{"formula": "(011) SrAu2 surface", "sg": "Imma, No. 74", "case": "terminated by SrAu over Au", "xc": "r2SCAN", "work function Φ [eV]": 2.83}
{"formula": "(001) CrRhSnO6 surface", "sg": "P4_2nm, No. 102", "case": "terminated by CrO2 over RhO2", "xc": "r2SCAN", "work function Φ [eV]": 7.11}
{"formula": "(10-10) Hf2S surface", "sg": "P-3m1, No. 164", "case": "terminated by S over Hf", "xc": "r2SCAN", "work function Φ [eV]": 4.81}
{"formula": "(001) Sc5Rh surface", "sg": "C2/m, No. 12", "case": "terminated by Sc over Sc and Sc", "xc": "r2SCAN", "work function Φ [eV]": 2.99}
{"formula": "(111) CsCl-type ZrPd surface", "case": "terminated by Zr over Pd", "xc": "r2SCAN", "work function Φ [eV]": 3.23}
{"formula": "(0001) Zr6TiBi2 surface", "sg": "P-62m, No. 189", "case": "terminated by Zr3Ti over Zr3Bi2", "xc": "r2SCAN", "work function Φ [eV]": 3.16}
{"formula": "NdNi2As2", "sg": "I4/mmm", "case": "(001) surface, ending in half a plane of Nd over As", "xc": "r2SCAN", "work function Φ [eV]": 2.42}
{"formula": "(101) CaCu2P2 surface", "sg": "I4/mmm, No. 139", "case": "terminated by P over Cu", "xc": "r2SCAN", "work function Φ [eV]": 4.86}
{"formula": "(310) TbNi2B2 surface", "sg": "C2/c, No. 15", "case": "terminated by NiB2 over Tb", "xc": "r2SCAN", "work function Φ [eV]": 3.93}
{"formula": "(110) GdPt4In surface", "sg": "F-43m, No. 216", "case": "terminated by GdPt2In over 2 Pt", "xc": "r2SCAN", "work function Φ [eV]": 3.75}
{"formula": "Cu3AsO4", "sg": "P-43m", "case": "(111) surface, ending in half a plane of O over Cu3As", "xc": "r2SCAN", "work function Φ [eV]": 5.00}
{"formula": "Co2B", "sg": "I4/mcm", "case": "(110) surface, ending in Co over 2 B", "xc": "r2SCAN", "work function Φ [eV]": 4.39}
{"formula": "Ti3Ni4Zn", "sg": "R-3m", "case": "(10-11) surface, ending in half a plane of Zn over Ni", "xc": "r2SCAN", "work function Φ [eV]": 4.15}
{"formula": "Y3MgZn4", "sg": "R-3m", "case": "(10-11) surface, ending in half a plane of Mg over Zn", "xc": "r2SCAN", "work function Φ [eV]": 3.51}
{"formula": "(100) V6PtGa surface", "sg": "Pm-3, No. 200", "case": "terminated by V over V2Pt", "xc": "r2SCAN", "work function Φ [eV]": 3.86}
{"formula": "(10-1) PdPtZn surface", "sg": "Pm, No. 6", "case": "terminated by Zn over Pd, Zn and Pt", "xc": "r2SCAN", "work function Φ [eV]": 4.54}